Cu3HgMnSbO6 in C2, start: r²SCAN+U by G0W0 from r2SCAN+U with spin-orbit coupling → spin splitting of the conduction band edge (G0W0 on r2SCAN+U with SOC) 0.00 eV